First-principles data

Q: What does rev-vdW-DF2 give for the band of the O-H stretch of hydrogen-bonded OH bonded to Ta (one mode per cell) at the reacting site after the step Ta-O-H* + HfCl4 → Ta-O-HfCl3* + HCl (earlier: TaCl5 binds at O-H and loses Cl as HCl, then H2O replaces the grafted group's Cl with OH, releasing HCl (four times)) on α-cristobalite SiO2(101) with 4.9 single silanols per nm² (1.6 nm² cell) (remark: the product may have lower forms)?
A: The average interatomic distance in the bonds that stretch is 0.991 Å.